According to r2SCAN+rVV10, monoclinic KLaSiS$_{4}$ in P2$_{1}$ (at 300 K) has a 50% quantile of the κ$_{L}$-weighted phonon frequency distribution of 32 cm-1 and a 90% quantile of the κ$_{L}$-weighted phonon frequency distribution of 194 cm-1.